{"compound": "non-crystalline InGaZnO₄", "system": "Zn atom (bonded to 5 O; 2.34 Å from the defect) at interstitial H (charge -1; as a hydroxyl; nearest metals Zn at 2.3 Å, Ga at 2.5 Å, Zn at 2.8 Å, Ga at 2.9 Å and Ga at 3.2 Å)", "method": "HSE06 on r2SCAN geometries", "remark": "such values missed their lab check; a learned potential made the glass; it may ionize in a larger cell; metals trap two of the electrons, and in HSE06 such forms are almost never as stable as charge +1; includes a lasting rearrangement of the glass", "C_Q (e²qQ/h) of ⁶⁷Zn [MHz]": -21.8}